## hexagonal copper(I) phosphide, S_P, 1/6 substitution
PBEsol results
lattice parameter along the a axis: 6.880 Å
unit-cell edge length c: 7.170 Å
avg. dopant–NN distance (8 neighbors): 2.420 Å
volume change per atom: 1.076 %

## Hf2CN4 (P-3m1), (10-11) surface, 8.5 Å thick layer
rMS-RPBEl results
remark: doubtful: it includes the strain energy of another functional's geometry
γ_surf: 0.76 J m⁻²

## Zr3GeO8 (I-42m), Mo substituting for Zr (8-fold site), 1 in 6
vdW-DF-C09 results
remark: doubtful
calculated maximum bandgap in the neighbourhood of the Fermi energy: 1.373 eV

## L21 ZrAu2In, neutral V_Au, 32-atom simulation cell, with respect to the elemental phases
MACE-MPA-0 (machine-learned potential) results
E_form: 0.93 eV

## Y2CBr2 (C2/m)
rev-vdW-DF2 results
V/N: 23.5 Å³ per atom

## Cu2HgSiSeTe3 (Cm), (010) surface, 4.3 Å film
PET-OMat-S (machine-learned potential) results
remark: doubtful: the cells may differ in a second way, such as a distortion that only some of them made, so their differences needn't come from the stated change
γ_surf: 0.28 J m⁻²

## TaRhSi (Pnma), (1 0 0) surface, 9.5 Å thick layer
HSE06 results
density of electronic states g(E) within roughly 0.2 eV on either side of the Fermi level: 0.210 states/eV per atom

## Co2Ag3Al3 (Cm), (0 1 0) surface, 7.2 Å thick layer
PET-OMat-S (machine-learned potential) results
γ_surf: 1.35 J m⁻²

## SrIrIn4 (Pmma), Zn_In (next to 2 Ir), 1/16 substitution
HSE06 results
remark: doubtful: it includes the strain energy of another functional's geometry
substitution energy: 0.07 eV

## InBiSe2 (R-3m), (10-10) surface, 11.0 Å thick layer
optB86b-vdW results
calculated minimum direct energy gap: 0.415 eV

## Hf2TiCrC4 (C2/m)
PBEsol results
net spin moment: 0.17 μB/atom

## LaGe2NbO8 (I-4), Sr_La, 1/4 substitution
HSE06 results
calculated maximum bandgap in the neighbourhood of the Fermi energy: 4.020 eV
calculated energy of the lowest unoccupied state relative to the highest occupied state: 0.000 eV

## TiCuAl5 (R3m)
HSE06 results
density of electronic states g(E) within roughly 0.4 eV on either side of the Fermi level: 0.478 states/eV per atom

## MgCd2Se3 (Cc)
HSE06 results
me*: 0.15 m_e

## Y2ZrRh3 (P-3m1), (10-10) surface, 8.2 Å thick layer
HSE06 results
remark: doubtful: it includes the strain energy of another functional's geometry
γ_surf: 1.34 J m⁻²

## cristobalite silica (P4_12_12), Au_Si, 6.25% Au doping
r2SCAN results
total spin moment ms of the cell: 1 μ_B
maximum site-projected spin moment: 0.271 μ_B

## Zr2IClBr4 (Amm2)
LDA results
density of electronic states g(E) within roughly 0.4 eV on either side of the Fermi level: 0.569 states/eV per atom

## CaIrSn (P31m), neutral V_Ir (next to 3 Ca and 6 Sn), 27-atom simulation cell, with respect to the elemental phases
HSE06 results
remark: doubtful: it includes the strain energy of another functional's geometry
E_form: 2.00 eV

## Hf4Nb3C7 (C2/m)
PBEsol results
density of electronic states g(E) within roughly 0.4 eV on either side of the Fermi level: 0.275 states/eV per atom

## Ba3CaRu2O9 (P63/mmc)
r2SCAN results
remark: not the ground state; doubtful: a missing or small moment may come from starting with too little spin, or none
maximum site-projected spin moment: 1.119 μ_B

## KNaLi2S2 (P4mm), Sr_K, 1/4 substitution
r2SCAN results
remark: doubtful
avg. dopant–NN distance (9 neighbors): 3.174 Å

## double perovskite strontium aluminum tantalate, Pt_Ta, 1/4 substitution
SCAN results
calculated maximum bandgap in the neighbourhood of the Fermi energy: 2.861 eV
calculated energy of the lowest unoccupied state relative to the highest occupied state: 0.000 eV

## BeAg2SnS4 (I-4)
r²SCAN+D3(BJ) results
remark: doubtful
hole conductivity effective mass (directional harmonic mean): 0.651 m_e

## TaNb2Ge6 (C222)
PBEsol results
V/N: 15.9 Å³ per atom

## CaAg2ZnF8 (C2/m)
LDA results
density of electronic states g(E) within roughly 0.4 eV on either side of the Fermi level: 0.417 states/eV per atom

## Sr5TaSb3O15 (P3m1)
r²SCAN0 results
remark: doubtful: it includes the strain energy of another functional's geometry
excess enthalpy over a mechanical mixture of P-3m1 Sr5Ta4O15 and P-3m1 Sr5Sb4O15: -3.777 meV atom⁻¹

## D022 NbAl3 (I4/mmm), Mg substituting for Al (site 1 of 2), 1 in 27
r2SCAN results
density of electronic states g(E) within roughly 0.4 eV on either side of the Fermi level: 0.207 states/eV per atom

## Mg2Al2Se3Te2 (P-3m1), sheet, number of layers: 1
r²SCAN+D4 results
enthalpy of formation: -1.03 eV/atom

## Y2NiGe3 (P6/mmm)
SOGGA results
density of electronic states g(E) within roughly 0.4 eV on either side of the Fermi level: 0.386 states/eV per atom

## KTe (P63/mmc), (11-20) surface, 13.9 Å film
HSE06 results
EA: 2.80 eV

## tin ditelluride (SnTe2) (Pa-3), Se_Te, 1/16 substitution
PBEsol results
substitution energy: -0.36 eV

## Y2C3N6 (C2/m)
LDA results
remark: doubtful: it includes the strain energy of another functional's geometry
enthalpy of formation: -1.00 eV/atom